Simulation summary

Mn3Sn in Fm-3m; r2SCAN; net magnetic moment μ: 0.84 μB per atom